Calculated properties

- Ta_Ga-doped α-Ga₂O₃ (R-3c) at 3.12% Ga-site occupancy (1.3×10^21 cm^-3), periodic neutral dopants, r2SCAN lattice of the undoped material, dopant site symmetry 1, SOC not included: TASK on r2SCAN geometries (remark: not checked against measurements; another form is close in energy, and other methods may prefer it; dopant states pin the Fermi level, so the carrier count is an estimate) Ta-projected weight of the conduction-band edge 1.0 %, conduction-band-edge spin splitting ΔEc (minority − majority) 0.033 eV